First-principles data

compound & case & functional & remark & A_iso(²⁹Si) [MHz] & A_dip(²⁹Si) (A∥ = A_iso + 2A_dip) [MHz] \\
\hline
elemental silicon & aluminum in an interstitial position, charge +2, spin 1/2, about Td symmetry, nucleus: Si with 4 Si at 2.35 to 2.36 Å, 9.73 Å from the atom with the most spin, mean of 12 alike & r2SCAN on HSE06 geometries & the isotropic part lacks core polarization & -2.69 & -0.31 \\